Simulation summary

## Zn2SiO5 (space group Imm2)
r2SCAN results
bulk modulus: 100 GPa

## ErTmAg2S4 (space group P2/m)
r2SCAN+rVV10 results
remark: 4f levels left out
calculated least direct gap: 2.44 eV

## Pd3Au3In (space group R-3m)
r2SCAN results
formation energy: -0.23 eV/atom

## CsAg2I3 (space group Pnma)
r2SCAN+rVV10 results
elastic constant (C44): 9.7 GPa
elastic constant (C55): 7.5 GPa
elastic constant (C66): 7.0 GPa

## BaPd2InSn (space group P4/nmm)
r2SCAN results
reflectance (450 nm): 40 %
reflectance (550 nm): 68 %
reflectance (633 nm): 73 %
reflectance (650 nm): 72 %

## PbCu4(SeO3)4Br2 (space group C2/c)
r2SCAN+U results
net magnetic moment: 0.00 μB/atom

## C4H20MnN4O18V6 (space group P-1)
r2SCAN+U+rVV10 results
net magnetic moment: 0.09 μB/atom

## TbFe(CN)6·4H2O (space group Cmcm)
r2SCAN+rVV10 results
distance to the next valence band of its spin: 0.02 eV